Simulation summary

wurtzite-stannite Cu2HgGeS4 by r²SCAN → net magnetic moment μ 0.00 μB per atom
Mg2CdTeS2 [Cmc2_1] by r2SCAN+rVV10 → net magnetic moment μ 0.00 μB per atom